Calculated properties

Within DFT (r2SCAN), cubic ScAuZn2 (space group #216) is found to have a DOS at the Fermi level (SOC included) of 0.43 per eV per atom. Within DFT (r2SCAN), tetragonal Sr2Rh3PtGa4 (space group #115) is found to have a DOS at the Fermi level (SOC included) of 0.38 per eV per atom. Within DFT (r2SCAN), Hf6MoIr5 (space group Cmmm) is found to have a DOS at the Fermi level (SOC included) of 0.52 per eV per atom. Within DFT (r2SCAN), trigonal Li2Ac3OsO9 (space group #164) is found to have a DOS at the Fermi level (SOC included) of 0.28 per eV per atom. Mg2CuAuSb2 (space group Pm) was studied in DFT (r2SCAN), where its DOS at the Fermi level (SOC included) equals 0.09 per eV per atom. cubic ScPt2In (space group #225) was studied in DFT (r2SCAN), where its DOS at the Fermi level (SOC included) equals 0.43 per eV per atom. Within r²SCAN+rVV10, LaAlBi2 (space group P6/mmm) is found to have a DOS at the Fermi level (SOC included) of 0.28 per eV per atom. Sr2Pt3Zn4Sn (space group P-4m2) was studied in DFT (r2SCAN), where its DOS at the Fermi level (SOC included) equals 0.31 per eV per atom.